| Formula | Space group | System | Method | Remark | Result |
|---|---|---|---|---|---|
| IrNdSi₃ | #107 | - | PBEsol+U | - | volume 17.4 Å³/atom |
| CdZn4Te5 | P3m1 | +2% biaxial strain in the (0001) plane | bond-order (force field) | - | volume 29.3 Å³/atom |
| Ir₃V | #194 | - | mBEEF | doubtful | density of states within about 0.2 eV of the Fermi level 0.335 states/eV per atom |
| B₂OPbS₅Zr | #1 | - | DFT-PBEsol | - | mean electronic relative permittivity 8.358; long-wavelength refractive index (mean over directions) 2.891 |
| ordered Mg₀.₅Cd₀.₅O | #160 | - | LAK | - | energy of formation -2.07 eV/atom |
| Cs₂SSe₃SrZn₂ | #8 | - | optB86b-vdW | - | computed band gap 1.74 eV |
| Al₇Ru | #123 | - | r2SCAN+SOC | - | density of states within about 0.2 eV of the Fermi level 0.380 states/eV per atom |
| BaPdPt2O6 | Cmmm | - | r2SCAN+rVV10 | - | computed band gap 0.00 eV |
| NiPdSn₄ | #123 | pressure: 4 GPa | hybrid DFT (HSE06) | - | computed band gap 0.00 eV |
| Al₅Co | #140 | - | DFT-PBEsol | - | energy of formation -0.27 eV/atom |
| CoSiTi | #129 | - | BEEF-vdW | - | bulk modulus 171 GPa |
| ordered InTe₀.₅S₀.₅ | #31 | uniaxial strain ε = +1% along [001] | DFT (r2SCAN) | - | energy relative to the unstrained cell 0.641 meV/atom; uniaxial stress, positive in tension 0.691 GPa |